[HSE06+D3(BJ)] Br4 I2 Nb1 O2 Ta1 in Cm (remark: doubtful: the cell and its end members may not have kept one structure): enthalpy of mixing ΔH_mix from the C2/m end members NbOBr2I and TaOBr2I = -0.051 meV atom⁻¹